Calculated properties

r2SCAN meta-GGA run on V2RhPt3(110) slab [Pmm2, No. 25], 8.7 Å film finished: N(E) within ~0.2 eV of EF = 1.019 states/eV per atom
DFT (PBEsol) run on KNi2Sb2P2(100) slab [Immm, No. 71], 6.3 Å film finished: N(E) within ~0.2 eV of EF = 0.585 states/eV per atom